Calculated properties

Calculations on ScPo (scandium polonide) (space group P6₃/mmc) with r2SCAN yield a ΔEf of -0.8 eV per atom.
With HSE06, we obtain for La₄PTe₃ (space group I4/mmm) (remark: doubtful: it includes the strain energy of another functional's geometry) a ΔEf of -1.8 eV per atom.
With SOGGA, we obtain for Hf4Si2CN (space group P-3m1) a ΔEf of -1.1 eV per atom.
Calculations on Pb2FeH6 (space group Fm-3m) with r2SCAN yield a ΔEf of 0.2 eV per atom.
With HSE06, we obtain for Sr2MgSe3 (space group P-3m1) a ΔEf of -1.9 eV per atom.
Calculations on MnPdPtNi (space group Pmmm) with PBEsol yield a ΔEf of -0.2 eV per atom.
With r2SCAN, we obtain for Y4SeS3 (space group Cmmm) a ΔEf of -2.2 eV per atom.
With PET-OMat-S (machine-learned potential), we obtain for famatinite-type Cu₃SbSe₄ a ΔEf of -0.2 eV per atom. Experiment gives it a formation enthalpy of -178.6 kJ/mol (298 K, EMF).
With r2SCAN-L, we obtain for Fe6SnSi (space group P4/mmm) (spins ferromagnetic) a ΔEf of 0.0 eV per atom.
Calculations on SbNbO₄ (space group C2/c) with SevenNet-0+D3(BJ) (machine-learned potential) yield a ΔEf of -2.0 eV per atom.
With SevenNet-0 (machine-learned potential), we obtain for ZrGeO4 (space group Cmmm) a ΔEf of -2.4 eV per atom.
With RPA@r2SCAN, we obtain for HfZrW₂C₄ (space group P2/m) a ΔEf of -0.5 eV per atom.
Calculations on In₆AlN₇ (space group I4/mmm) with PET-OMat-S (machine-learned potential) yield a ΔEf of 0.1 eV per atom.
Calculations on Nb₃Al₂ (space group P4/mbm) with r2SCAN-L yield a ΔEf of -0.3 eV per atom.
Calculations on Mo₂Cr₃ (space group I4/mmm) with r2SCAN yield a ΔEf of 0.2 eV per atom.
Calculations on HfZrGeO₆ (space group I4mm) with PBEsol yield a ΔEf of -2.7 eV per atom.
With AM05, we obtain for Ti₂FeCu (space group P4/mmm) a ΔEf of -0.2 eV per atom.
With OFR2, we obtain for Ti2MoCu (space group Fm-3m) a ΔEf of -0.1 eV per atom.
With r2SCAN, we obtain for Hg₂Pt₂Ga (space group Immm) a ΔEf of -0.2 eV per atom.
Calculations on Ba₃RuSb₂O₆ (space group P3̄m1) with rMS-RPBEl (remark: doubtful: it includes the strain energy of another functional's geometry) yield a ΔEf of -1.5 eV per atom.
Calculations on Ti2Ni3 (space group Cmcm) with r2SCAN yield a ΔEf of -0.4 eV per atom.
Calculations on BaYLiSe₃ (space group P2₁/m) with HSE06 yield a ΔEf of -2.1 eV per atom.
With MACE-MPA-0 (machine-learned potential), we obtain for CO₂ (carbon dioxide) (space group P4₂/mnm) (relaxed from P41212) (remark: doubtful: it includes the strain energy of another functional's geometry) a ΔEf of -1.5 eV per atom.
With PET-OMat-S (machine-learned potential), we obtain for AsCl₅ (arsenic(V) chloride) (space group P2₁/c) (remark: doubtful: it includes the strain energy of another functional's geometry) a ΔEf of -0.6 eV per atom.
With SCAN, we obtain for Nb₃TiSi₂Sn₂ (space group P3̄m1) (P3̄m1 chemical order, 5% hetero-pairs) (remark: doubtful: it includes the strain energy of another functional's geometry) a ΔEf of -0.3 eV per atom.
Calculations on Zr3Bi2P (space group Cmcm) with PET-OMAD-S (machine-learned potential) yield a ΔEf of -0.8 eV per atom.
Calculations on Mn₁₃CoIr₂ (space group P4/mmm) with PBEsol (remark: doubtful) yield a ΔEf of -0.1 eV per atom.
With PBEsol, we obtain for Fe₂Se₃ (ferric selenide) (space group R3̄) a ΔEf of -0.3 eV per atom.
Calculations on MnBGe (space group P2₁/m) with r2SCAN+rVV10 (remark: doubtful: it includes the strain energy of another functional's geometry) yield a ΔEf of 0.0 eV per atom.
With r2SCAN, we obtain for MgHg₇S₄Se₄ (space group P3m1) (remark: doubtful) a ΔEf of -0.4 eV per atom.
With r2SCAN, we obtain for TaAu2 (space group Cmmm) a ΔEf of 0.1 eV per atom.
With AM05, we obtain for Ba₂CaOsO₆ (space group I4/m) (remark: not the ground state; doubtful: it includes the strain energy of another functional's geometry) a ΔEf of -2.4 eV per atom.